r2SCAN meta-GGA predicts that Sn₅Ge₄C₃ (Cm) has a mean C-site bond distance (CN = 4) of 2.016 angstrom. r2SCAN meta-GGA gives C₂Si₃ (Cm) a mean C-site bond distance (CN = 4) of 1.753 angstrom.